Relaxed structures from a DFT study of an ordered monolayer of the aminosilane C10H16F9NSi (O-H* + R-SiMe2(NMe2) → O-SiMe2R* + HNMe2, R = 1H,1H,2H,2H-perfluorohexyl) on 4H-SiC(0001), with one OH on each top Si atom

They can include metastable forms, forms that only their symmetry keeps from distorting, and reference structures, such as a clean host or a free molecule. Many lattices were held, and may come from another functional. Learned potentials proposed many of the starting structures, and made any amorphous part.

A slab (24 C, 9 F, 17 H, 4 O and 17 Si atoms), relaxed in rev-vdW-DF2 with the first 12 atoms held:
71
Lattice="-5.3259 3.0749 0 0 -6.1498 0 0 0 42" pbc="T T F"
H 0 -3.075 1
H -2.663 -1.537 1
H 0 0 1
H -2.663 1.538 1
C 0 -3.075 2.098
C -2.663 -1.537 2.098
C 0 0 2.098
C -2.663 1.537 2.098
Si -1.775 -3.075 2.729
Si -4.438 -1.537 2.729
Si -1.775 0 2.729
Si -4.438 1.537 2.729
C -1.775 -3.075 4.627
C -4.439 -1.536 4.623
C -1.775 -0.001 4.624
C -4.438 1.538 4.628
Si 0 -6.147 5.258
Si -2.665 -1.537 5.258
Si -5.324 -0.001 5.262
Si -2.66 1.535 5.258
C -5.325 -3.068 7.15
C -2.658 1.532 7.148
C -2.668 -1.539 7.15
C -5.323 0.001 7.158
Si -0.891 -4.609 7.804
Si -3.548 -3.088 7.786
Si -0.89 -1.53 7.775
Si -3.545 0.004 7.799
C -0.889 -4.6 9.725
C -3.546 -3.102 9.677
C -0.889 -1.523 9.661
C -3.537 0.001 9.711
Si -5.321 -3.068 10.287
Si -2.658 -1.563 10.268
Si -5.314 0.027 10.28
Si -2.659 1.529 10.396
O -2.579 -1.698 11.923
O -5.255 0.179 11.94
O -5.283 -3.033 11.96
O -2.676 1.541 12.052
H -0.832 -2.87 12.328
H -3.433 -2.006 12.303
H -5.14 2.211 12.319
Si -2.56 1.395 13.721
H -0.124 -4.235 13.907
H -1.677 -0.908 13.975
H -3.447 -0.891 14.205
H -4.29 -2.957 14.296
H -1.113 -2.787 14.266
C -1.047 -3.879 14.377
C -2.514 -0.345 14.395
H -4.898 1.549 14.548
C -4.012 2.194 14.662
H -0.979 -4.072 15.456
H -2.372 -0.287 15.487
C -3.638 -3.862 16.159
H -2.981 -2.998 16.345
H -3.092 1.394 16.507
F -0.204 -5.631 16.827
F -0.399 -1.695 16.873
C -4.833 2.419 17.077
C -4.465 2.422 18.593
F -3.38 -2.911 18.781
F -4.099 1.148 18.945
F -1.484 -0.636 19.128
F -0.31 -4.943 19.518
C -0.275 -0.158 19.552
C -0.101 -0.59 21.044
F -0.325 -1.912 21.195
F -4.179 -3.375 21.481
F -0.994 0.085 21.804

A slab (24 C, 9 F, 17 H, 4 O and 17 Si atoms), relaxed in rev-vdW-DF2 with the first 12 atoms held:
71
Lattice="-5.3259 3.0749 0 0 -6.1498 0 0 0 42" pbc="T T F"
H 0 -3.075 1
H -2.663 -1.537 1
H 0 0 1
H -2.663 1.538 1
C 0 -3.075 2.098
C -2.663 -1.537 2.098
C 0 0 2.098
C -2.663 1.537 2.098
Si -1.775 -3.075 2.729
Si -4.438 -1.537 2.729
Si -1.775 0 2.729
Si -4.438 1.537 2.729
C -1.776 -3.075 4.628
C -4.438 -1.536 4.624
C -1.774 -0.001 4.624
C -4.439 1.537 4.624
Si -5.324 -3.073 5.257
Si 0 -3.075 5.262
Si -2.665 -1.536 5.26
Si -2.664 1.534 5.256
C -5.32 -3.07 7.148
C -2.665 1.53 7.143
C -0.002 -3.074 7.157
C -2.666 -1.536 7.154
Si -0.897 -4.614 7.789
Si -3.54 -3.085 7.786
Si -0.887 -1.528 7.78
Si -3.553 0.003 7.802
C -0.902 -4.612 9.684
C -3.524 -3.091 9.684
C -0.882 -1.512 9.674
C -3.556 0.001 9.719
Si -5.295 -3.053 10.266
Si -0.019 -3.065 10.286
Si -2.65 -1.54 10.281
Si -2.661 1.525 10.384
O -5.094 -2.964 11.921
O -0.092 -3.034 11.935
O -2.551 -1.607 11.955
O -2.611 1.508 12.044
H -0.892 -2.548 12.25
H -3.379 -2.002 12.321
H -0.512 -5.622 12.4
Si -2.723 1.363 13.714
H -4.299 -0.546 13.898
H -1.06 -0.509 14.003
H -0.285 -5.057 14.25
H -1.983 -2.432 14.334
H -5.129 0.981 14.257
C -4.19 0.428 14.382
C -1.203 0.508 14.393
H -3.739 -2.644 14.454
C -2.771 -3.131 14.65
H -4.028 0.26 15.457
H -1.341 0.415 15.479
C -2.634 -3.405 16.164
H -1.59 -3.633 16.431
H -3.243 -4.268 16.484
F -4.372 -1.869 16.718
F -2.272 -1.134 16.812
C -3.076 -2.246 17.027
C -3.046 -2.532 18.558
F -4.082 -3.383 18.853
F -1.873 -3.171 18.867
F -4.044 -0.372 18.927
C -3.153 -1.259 19.467
F -1.928 -0.661 19.528
C -3.617 -1.544 20.931
F -4.925 -1.876 20.969
F -2.89 -2.55 21.471
F -3.436 -0.43 21.677

A slab (24 C, 9 F, 17 H, 4 O and 17 Si atoms), relaxed in rev-vdW-DF2 with the first 12 atoms held:
71
Lattice="-5.3259 3.0749 0 0 -6.1498 0 0 0 42" pbc="T T F"
H 0 -3.075 1
H -2.663 -1.537 1
H 0 0 1
H -2.663 1.538 1
C 0 -3.075 2.098
C -2.663 -1.537 2.098
C 0 0 2.098
C -2.663 1.537 2.098
Si -1.775 -3.075 2.729
Si -4.438 -1.537 2.729
Si -1.775 0 2.729
Si -4.438 1.537 2.729
C -1.775 -3.074 4.626
C -4.439 -1.539 4.624
C -1.775 0 4.627
C -4.439 1.536 4.625
Si -2.664 -4.611 5.256
Si -2.665 -1.536 5.26
Si -5.325 -0.003 5.259
Si -5.325 3.074 5.26
C -2.664 -4.608 7.144
C -2.666 -1.534 7.154
C -5.324 -0.007 7.152
C -5.323 3.072 7.154
Si -0.897 -4.62 7.79
Si -3.546 -3.076 7.797
Si -0.888 -1.544 7.78
Si -3.546 0.012 7.792
C -0.9 -4.634 9.686
C -3.537 -3.071 9.708
C -0.881 -1.557 9.672
C -3.538 0.023 9.698
Si -2.647 -1.522 10.284
Si -5.316 -0.028 10.263
Si -5.316 3.053 10.286
Si -2.658 -4.598 10.387
O -5.22 -0.152 11.918
O -5.249 2.966 11.938
O -2.536 -1.429 11.951
O -2.566 -4.533 12.052
H -0.685 -3.666 12.298
H -0.738 -0.507 12.317
H -3.402 -1.183 12.352
Si -2.734 1.539 13.731
H -0.289 -5.031 13.971
H -5.171 1.079 13.988
H -2.033 -2.227 14.185
H -4.238 -0.416 14.237
H -1.198 -0.382 14.244
C -1.205 -5.446 14.409
H -3.769 -2.487 14.431
C -4.245 0.668 14.404
C -2.773 -2.924 14.6
H -1.156 -5.3 15.495
H -4.252 0.817 15.497
C -2.527 -3.116 16.112
H -1.451 -3.225 16.323
H -3.018 -4.024 16.505
F -4.371 -1.721 16.709
F -2.347 -0.801 16.673
C -3.033 -1.971 16.961
C -2.9 -2.207 18.496
F -1.664 -2.74 18.755
F -3.845 -3.128 18.87
F -4.035 -0.114 18.856
C -3.058 -0.919 19.375
F -1.878 -0.232 19.361
C -3.432 -1.193 20.866
F -4.707 -1.624 20.974
F -2.604 -2.124 21.397
F -3.305 -0.046 21.571

A slab (28 C, 9 F, 19 H, 5 O and 21 Si atoms), relaxed in rev-vdW-DF2 with the first 15 atoms held:
82
Lattice="-5.3259 -6.1498 0 2.663 -4.6124 0 0 0 42" pbc="T T F"
H -2.663 -7.687 1
H 0 -6.149 1
H -2.663 -4.612 1
H 0 -3.075 1
H 0 0 1
C -2.663 -7.687 2.098
C 0 -6.15 2.098
C -2.663 -4.612 2.098
C 0 -3.075 2.098
C 0 0 2.098
Si -1.775 -9.225 2.729
Si -1.775 -6.15 2.729
Si 0.888 -4.612 2.729
Si -1.775 -3.075 2.729
Si 0.888 -1.538 2.729
C -1.774 -9.222 4.625
C -4.435 -7.69 4.625
C -1.777 -6.146 4.627
C 0.889 -4.617 4.625
C -1.778 -3.075 4.625
Si -2.659 -7.684 5.264
Si -5.321 -6.151 5.253
Si -0.005 -6.152 5.264
Si -2.665 -4.61 5.265
Si -0.002 -3.08 5.253
C -5.317 -6.15 7.138
C -0.005 -3.082 7.139
C -2.656 -7.683 7.16
C -0.008 -6.153 7.16
C -2.666 -4.609 7.163
Si -0.884 -7.693 7.826
Si -3.546 -6.145 7.804
Si -0.895 -4.615 7.803
Si 1.774 -3.078 7.763
Si -0.886 -1.536 7.764
C 1.774 -3.081 9.641
C -0.884 -1.536 9.644
C -3.545 -6.144 9.713
C -0.897 -4.614 9.713
C -0.882 -7.696 9.764
Si -2.679 -7.704 10.307
Si 0.019 -6.143 10.308
Si 2.652 -4.614 10.262
Si 0.009 -3.064 10.252
Si -2.655 -4.629 10.419
O 2.531 -4.668 11.931
O 0.108 -2.973 11.922
O -2.746 -7.845 11.963
O 0.161 -6.146 11.97
O -2.633 -4.674 12.064
H -3.677 -7.981 12.271
H 0.701 -5.379 12.283
H -0.715 -2.607 12.316
H -2.615 -9.951 12.359
H -1.446 -7.015 13.62
Si -2.588 -4.816 13.741
H -1.83 -2.422 14.002
H -2.422 -8.909 14.121
H -0.513 -3.618 14.096
C -1.689 -6.308 14.414
H -4.646 -6.015 14.387
C -1.542 -3.391 14.428
C -4.306 -4.972 14.489
H -0.757 -5.99 14.904
H -2.315 -6.815 15.166
H -1.546 -9.401 15.574
F 0.617 -2.224 15.809
F 1.473 -5.553 15.991
C -1.52 -3.298 15.959
H -1.128 -4.223 16.413
H -2.522 -3.116 16.382
C -0.635 -2.146 16.399
F -4.998 -5.92 17.843
C -0.406 -2.056 17.936
F -3.452 -7.504 18.038
C -4.709 -7.125 18.421
F 0.045 -3.275 18.374
F 1.043 -6.422 18.53
C -4.665 -6.887 19.965
F -3.66 -6.02 20.238
F 2.167 -4.815 20.413
F 0.897 -1.893 20.626

A slab (28 C, 9 F, 19 H, 5 O and 21 Si atoms), relaxed in rev-vdW-DF2 with the first 15 atoms held:
82
Lattice="-5.3259 -6.1498 0 2.663 -4.6124 0 0 0 42" pbc="T T F"
H -2.663 -7.687 1
H 0 -6.149 1
H -2.663 -4.612 1
H 0 -3.075 1
H 0 0 1
C -2.663 -7.687 2.098
C 0 -6.15 2.098
C -2.663 -4.612 2.098
C 0 -3.075 2.098
C 0 0 2.098
Si -1.775 -9.225 2.729
Si -1.775 -6.15 2.729
Si 0.888 -4.612 2.729
Si -1.775 -3.075 2.729
Si 0.888 -1.538 2.729
C -1.776 -9.225 4.626
C -1.775 -6.152 4.626
C 0.888 -4.611 4.626
C -1.774 -3.076 4.625
C 0.887 -1.536 4.625
Si -2.666 -7.689 5.263
Si 0.003 -6.151 5.257
Si -2.663 -4.615 5.257
Si 0.001 -3.073 5.263
Si 0 0.001 5.261
C 0.005 -6.15 7.147
C -2.664 -4.617 7.146
C -2.668 -7.69 7.157
C -5.325 -6.15 7.153
C 0.003 -3.071 7.158
Si -0.887 -7.689 7.777
Si -3.556 -6.15 7.799
Si -0.886 -4.613 7.779
Si 1.778 -3.084 7.806
Si -0.884 -1.53 7.801
C -0.882 -7.688 9.667
C -3.552 -6.148 9.706
C -0.88 -4.612 9.669
C 1.784 -3.089 9.719
C -0.88 -1.525 9.709
Si -2.647 -7.688 10.284
Si 0.002 -6.148 10.286
Si -2.644 -4.605 10.283
Si 0.004 -3.073 10.294
Si -5.311 -6.152 10.398
O -2.52 -7.72 11.945
O 0.039 -6.179 11.946
O -2.467 -4.563 11.943
O 0.055 -3.013 11.958
O -5.22 -6.15 12.051
H -3.356 -7.97 12.393
H -0.809 -5.925 12.37
H -3.257 -4.243 12.427
H -0.843 -2.928 12.351
Si -5.197 -6.166 13.723
H 0.319 -4.294 13.808
H -1.663 -8.347 13.981
H 0.908 -2.409 14.103
H 0.803 -5.937 14.189
H -3.166 -5.005 14.444
C 1.039 -4.879 14.393
C -1.566 -9.332 14.45
C -4.249 -7.563 14.523
H -3.177 -7.343 14.561
H -1.845 -9.216 15.512
F -1.275 -3.62 15.576
H 0.73 -1.434 15.573
F -1.195 -5.822 15.884
C 0.867 -4.623 15.896
H 1.275 -3.648 16.211
C -0.605 -4.628 16.26
H 1.362 -5.401 16.5
F -0.443 -8.143 17.58
C -0.891 -4.403 17.774
F -2.892 -5.718 17.909
F -0.42 -3.152 18.1
C -2.383 -4.489 18.231
F -0.176 -5.328 18.491
C -2.634 -4.294 19.762
F -1.308 -8.937 19.98
F -2.157 -3.108 20.197
F -2.061 -5.287 20.478

A slab (28 C, 9 F, 19 H, 5 O and 21 Si atoms), relaxed in rev-vdW-DF2 with the first 15 atoms held:
82
Lattice="-5.3259 -6.1498 0 2.663 -4.6124 0 0 0 42" pbc="T T F"
H -2.663 -7.687 1
H 0 -6.149 1
H -2.663 -4.612 1
H 0 -3.075 1
H 0 0 1
C -2.663 -7.687 2.098
C 0 -6.15 2.098
C -2.663 -4.612 2.098
C 0 -3.075 2.098
C 0 0 2.098
Si -1.775 -9.225 2.729
Si -1.775 -6.15 2.729
Si 0.888 -4.612 2.729
Si -1.775 -3.075 2.729
Si 0.888 -1.538 2.729
C -1.775 -9.223 4.625
C -1.776 -6.148 4.625
C 0.888 -4.615 4.625
C -1.777 -3.075 4.625
C 0.889 -1.54 4.625
Si -2.661 -7.685 5.262
Si -5.323 -6.151 5.256
Si -0.003 -6.151 5.262
Si -2.663 -4.612 5.261
Si -0.001 -3.078 5.257
C -5.321 -6.151 7.143
C -0.002 -3.079 7.147
C -2.66 -7.683 7.157
C -0.006 -6.152 7.157
C -2.663 -4.612 7.153
Si -0.884 -7.697 7.806
Si -3.548 -6.142 7.799
Si -0.895 -4.613 7.801
Si 1.776 -3.077 7.775
Si -0.888 -1.537 7.775
C -3.544 -9.225 9.663
C -0.879 -7.7 9.72
C -3.545 -6.137 9.704
C -0.892 -4.609 9.711
C -0.885 -1.533 9.663
Si -2.662 -10.758 10.285
Si -2.661 -7.686 10.287
Si 0.015 -6.149 10.286
Si 0.017 -3.062 10.273
Si -2.653 -4.617 10.404
O -2.609 -7.634 11.947
O -5.277 -6.175 11.946
O 0.177 -2.984 11.932
O 0.146 -6.179 11.951
O -2.576 -4.629 12.057
H -3.502 -7.525 12.344
H -0.692 -6.427 12.395
H 1.898 -4.322 12.392
H -0.587 -2.549 12.367
Si -2.629 -4.691 13.731
H -2.489 -8.949 13.899
H -1.809 -7.082 14.001
H -1.79 -2.292 13.985
H -0.544 -3.546 14.084
C -1.695 -9.47 14.441
C -1.561 -3.274 14.415
C -1.718 -6.127 14.522
H -4.606 -5.931 14.462
H -0.657 -5.887 14.668
H -1.693 -9.122 15.489
H -2.167 -6.272 15.521
F 0.599 -2.088 15.764
C -1.529 -3.18 15.946
F 1.448 -5.434 16.004
H -1.133 -4.105 16.395
H -2.527 -2.998 16.38
C -0.642 -2.028 16.381
F -4.869 -5.859 17.752
C -0.377 -1.961 17.912
F -3.401 -7.495 18.058
F 0.068 -3.191 18.327
C -4.653 -7.051 18.384
F 1.09 -6.319 18.537
C -4.66 -6.76 19.919
F -3.595 -5.978 20.217
F 2.206 -4.569 20.287
F 0.761 -1.758 20.628

A slab (20 C, 10 H, 5 O and 20 Si atoms), relaxed in rev-vdW-DF2 with the first 15 atoms held:
55
Lattice="-5.3259 -6.1498 0 2.663 -4.6124 0 0 0 42" pbc="T T F"
H -2.663 -7.687 1
H 0 -6.149 1
H -2.663 -4.612 1
H 0 -3.075 1
H 0 0 1
C -2.663 -7.687 2.098
C 0 -6.15 2.098
C -2.663 -4.612 2.098
C 0 -3.075 2.098
C 0 0 2.098
Si -1.775 -9.225 2.729
Si -1.775 -6.15 2.729
Si 0.888 -4.612 2.729
Si -1.775 -3.075 2.729
Si 0.888 -1.538 2.729
C -1.775 -9.225 4.624
C -1.776 -6.149 4.625
C 0.888 -4.613 4.625
C -1.776 -3.075 4.624
C 0.888 -1.538 4.625
Si -2.663 -7.687 5.26
Si 0 -6.15 5.26
Si -2.664 -4.612 5.26
Si -0.001 -3.076 5.259
Si 0.001 0 5.259
C -5.324 -6.149 7.149
C -0.002 -3.076 7.149
C -2.664 -7.688 7.151
C 0 -6.149 7.151
C -2.664 -4.611 7.151
Si -0.888 -7.686 7.792
Si -3.549 -6.149 7.792
Si -0.89 -4.613 7.791
Si 1.773 -3.076 7.788
Si -0.885 -1.536 7.789
C -0.892 -7.678 9.695
C -3.551 -6.143 9.694
C -0.894 -4.609 9.691
C 1.769 -3.073 9.687
C -0.887 -1.532 9.687
Si -2.67 -7.681 10.303
Si -0.002 -6.139 10.307
Si -2.669 -4.599 10.319
Si 2.659 -4.605 10.307
Si -0.005 -3.069 10.305
O -2.625 -7.754 11.976
O 0.033 -6.19 11.977
O -2.669 -4.566 11.981
O 0.024 -3.091 11.976
O 0.006 -0.012 11.976
H -2.767 -9.882 12.371
H -3.322 -7.227 12.424
H -0.029 -5.308 12.404
H -3.208 -3.847 12.373
H -0.738 -2.62 12.38

A slab (32 C, 9 F, 21 H, 6 O and 25 Si atoms), relaxed in rev-vdW-DF2 with the first 18 atoms held:
93
Lattice="-5.3259 6.1498 0 -5.3259 -3.0749 0 0 0 42" pbc="T T F"
H -2.663 -1.537 1
H -5.326 0 1
H 0 0 1
H -7.989 1.538 1
H -2.663 1.538 1
H -5.326 3.075 1
C -2.663 -1.538 2.098
C -5.326 0 2.098
C 0 0 2.098
C -7.989 1.537 2.098
C -2.663 1.537 2.098
C -5.326 3.075 2.098
Si -4.438 -1.538 2.729
Si -7.101 0 2.729
Si -1.775 0 2.729
Si -4.438 1.537 2.729
Si -7.101 3.075 2.729
Si -4.438 4.612 2.729
C -4.437 -1.538 4.627
C -7.101 -0.001 4.623
C -1.776 0.001 4.624
C -4.439 1.541 4.622
C -7.101 3.073 4.627
C -4.437 4.613 4.625
Si -5.325 0.004 5.254
Si -7.988 1.534 5.262
Si -2.667 1.539 5.257
Si -5.325 3.078 5.263
Si -7.985 4.612 5.261
Si -5.327 6.147 5.26
C -5.324 0.008 7.14
C -2.669 1.537 7.147
C -7.987 1.53 7.155
C -5.324 3.08 7.157
C -7.982 4.608 7.153
C -5.329 6.146 7.152
Si -6.215 -1.528 7.765
Si -3.551 -0.007 7.782
Si -6.209 1.546 7.795
Si -8.875 3.07 7.781
Si -3.556 3.07 7.807
Si -6.211 4.608 7.815
C -6.209 -1.518 9.644
C -3.547 -0.016 9.68
C -6.207 1.555 9.692
C -8.871 3.063 9.668
C -3.554 3.059 9.724
C -6.204 4.611 9.742
Si -5.314 -3.044 10.27
Si -5.319 0.014 10.28
Si -7.987 1.527 10.292
Si -2.639 1.514 10.273
Si -7.989 4.594 10.316
Si -5.319 3.07 10.406
O -5.222 -2.845 11.913
O -2.441 1.398 11.928
O -5.214 0.065 11.952
O -7.984 1.472 11.957
O -8.006 4.5 11.988
O -5.335 3.02 12.055
H -3.604 -1.764 12.321
H -0.734 0.599 12.284
H -6.066 0.309 12.377
H -3.22 1.044 12.406
H -7.801 2.35 12.356
H -9.901 2.3 13.674
Si -5.266 3.056 13.73
H -6.298 5.241 14.003
H -2.811 2.547 14.052
H -3.818 1.092 14.333
H -7.697 2.699 14.336
C -5.308 4.846 14.294
H -6.82 1.137 14.353
C -3.768 2.189 14.449
C -6.733 2.215 14.551
F -4.125 -1.935 15.131
H -3.775 2.373 15.539
H -6.561 2.326 15.638
F -0.954 1.042 15.66
C -5.035 5.158 15.765
C -5.042 -2.561 15.973
H -9.376 1.707 16.085
H -5.796 4.733 16.443
F -5.309 0.159 16.873
F -3.15 -0.303 17.108
C -4.687 -2.101 17.417
C -4.399 -0.573 17.588
F -8.888 3.375 17.827
F -5.718 -2.455 18.249
C -4.45 -0.049 19.058
F -3.98 1.221 19.086
F -5.714 -0.045 19.533
F -3.678 -0.813 19.866

A slab (32 C, 9 F, 21 H, 6 O and 25 Si atoms), relaxed in rev-vdW-DF2 with the first 18 atoms held:
93
Lattice="-5.3259 6.1498 0 -5.3259 -3.0749 0 0 0 42" pbc="T T F"
H -2.663 -1.537 1
H -5.326 0 1
H 0 0 1
H -7.989 1.538 1
H -2.663 1.538 1
H -5.326 3.075 1
C -2.663 -1.538 2.098
C -5.326 0 2.098
C 0 0 2.098
C -7.989 1.537 2.098
C -2.663 1.537 2.098
C -5.326 3.075 2.098
Si -4.438 -1.538 2.729
Si -7.101 0 2.729
Si -1.775 0 2.729
Si -4.438 1.537 2.729
Si -7.101 3.075 2.729
Si -4.438 4.612 2.729
C -4.437 -1.539 4.628
C -7.101 0 4.627
C -1.774 0 4.625
C -4.439 1.538 4.625
C -7.102 3.078 4.623
C -4.438 4.612 4.623
Si -2.662 -1.534 5.263
Si -5.323 -0.001 5.26
Si -7.989 1.541 5.254
Si -2.664 1.536 5.259
Si -5.329 3.076 5.258
Si -5.325 6.146 5.262
C -7.989 1.545 7.14
C -5.331 3.074 7.149
C -2.661 -1.532 7.159
C -5.321 -0.006 7.151
C -2.666 1.534 7.151
C -5.324 6.141 7.157
Si -6.213 -1.544 7.781
Si -3.55 -0.002 7.812
Si -6.215 1.528 7.778
Si -8.872 3.084 7.797
Si -3.55 3.083 7.768
Si -6.218 4.606 7.809
C -3.542 3.093 9.65
C -6.209 -1.554 9.669
C -3.546 0.003 9.736
C -6.212 1.518 9.673
C -8.868 3.095 9.696
C -6.217 4.592 9.731
Si -5.33 -0.021 10.312
Si -7.981 1.554 10.28
Si -2.65 1.563 10.279
Si -5.301 3.041 10.27
Si -5.323 6.136 10.294
Si -2.661 -1.53 10.405
O -2.542 1.726 11.931
O -5.107 2.874 11.92
O -5.372 -0.119 11.984
O -7.872 1.607 11.953
O -5.312 6.07 11.959
O -2.699 -1.53 12.052
H -6.299 -0.306 12.285
H -3.376 2.095 12.312
H -5.157 -2.279 12.373
H -8.71 1.89 12.381
H -5.866 2.438 12.362
Si -2.665 -1.383 13.721
H -5.63 4.153 13.678
H -1.874 0.985 14.138
H -3.652 0.845 14.171
H -6.62 2.778 14.212
H -9.579 2.857 14.264
C -6.454 3.865 14.343
H -5.083 -1.708 14.374
C -2.71 0.341 14.432
C -4.129 -2.236 14.534
F -3.809 3.543 15.137
H -2.699 0.232 15.531
H -3.933 -2.197 15.621
C -6.039 4.127 15.795
H -5.838 5.197 15.966
C -4.771 3.352 16.119
F -5.038 1.994 16.158
H -6.805 3.81 16.521
F -7.291 -0.27 16.911
F -9.009 1.974 17.37
C -4.104 3.741 17.47
C -2.882 2.876 17.922
F -3.315 1.613 18.214
F -5.054 3.679 18.455
F -6.861 1.518 18.94
C -7.449 0.328 19.183
F -6.485 -0.565 19.511
F -8.288 0.46 20.235

A slab (32 C, 9 F, 21 H, 6 O and 25 Si atoms), relaxed in rev-vdW-DF2 with the first 18 atoms held:
93
Lattice="-5.3259 6.1498 0 -5.3259 -3.0749 0 0 0 42" pbc="T T F"
H -2.663 -1.537 1
H -5.326 0 1
H 0 0 1
H -7.989 1.538 1
H -2.663 1.538 1
H -5.326 3.075 1
C -2.663 -1.538 2.098
C -5.326 0 2.098
C 0 0 2.098
C -7.989 1.537 2.098
C -2.663 1.537 2.098
C -5.326 3.075 2.098
Si -4.438 -1.538 2.729
Si -7.101 0 2.729
Si -1.775 0 2.729
Si -4.438 1.537 2.729
Si -7.101 3.075 2.729
Si -4.438 4.612 2.729
C -4.439 -1.539 4.627
C -7.101 0 4.627
C -1.775 0 4.626
C -4.439 1.538 4.624
C -7.102 3.078 4.623
C -4.439 4.612 4.623
Si -2.664 -1.535 5.262
Si -5.324 -0.001 5.26
Si -7.99 1.541 5.255
Si -2.664 1.536 5.26
Si -5.328 3.076 5.257
Si -5.326 6.146 5.263
C -7.99 1.545 7.143
C -5.329 3.073 7.147
C -2.665 -1.534 7.157
C -5.321 -0.004 7.151
C -2.665 1.534 7.152
C -5.325 6.141 7.158
Si -6.212 -1.542 7.783
Si -3.55 -0.002 7.811
Si -6.215 1.531 7.78
Si -8.873 3.083 7.799
Si -3.549 3.082 7.772
Si -6.222 4.603 7.803
C -6.204 -1.551 9.673
C -3.544 0.003 9.732
C -6.212 1.521 9.671
C -8.869 3.09 9.706
C -3.539 3.09 9.658
C -6.222 4.59 9.714
Si -5.325 -0.013 10.318
Si -7.977 1.549 10.289
Si -2.645 1.56 10.275
Si -5.302 3.044 10.276
Si -5.319 6.133 10.281
Si -2.662 -1.532 10.403
O -2.489 1.672 11.935
O -5.109 2.882 11.928
O -10.53 3.008 11.94
O -5.345 -0.029 11.982
O -7.888 1.6 11.96
O -2.619 -1.492 12.054
H -6.212 -0.364 12.316
H -5.827 2.362 12.35
H -0.724 0.041 12.418
H -8.734 1.881 12.375
H -3.31 2.014 12.361
Si -2.755 -1.464 13.725
H -5.698 4.073 13.737
H -3.749 0.764 14.141
H -5.17 -1.806 14.245
H -1.975 0.921 14.243
H -6.705 2.707 14.232
H -9.648 2.765 14.248
C -6.546 3.793 14.378
C -4.231 -2.32 14.494
C -2.824 0.258 14.457
F -3.918 3.485 15.259
H -4.086 -2.239 15.587
H -2.883 0.137 15.553
C -6.171 4.051 15.841
H -5.98 5.122 16.021
F -5.166 1.923 16.236
C -4.911 3.285 16.206
H -6.959 3.732 16.542
F -2.263 2.482 17.108
F -9.127 1.882 17.474
C -4.295 3.676 17.581
C -3.151 2.75 18.112
F -3.699 1.574 18.538
F -5.293 3.689 18.519
F -6.902 1.312 18.907
C -7.654 0.263 19.303
F -6.828 -0.699 19.778
F -8.473 0.662 20.304
